Calculated properties

* Cd5SeTe4 (R3m), (010) surface, 4.5 Å film: r²SCAN (remark: doubtful: it includes the strain energy of another functional's geometry) E_surf 0.23 J/m2
* α-PtO₂ (#186), isolated sheet, 3 layers thick: PBE0@PBE (remark: doubtful) electron affinity 4.82 eV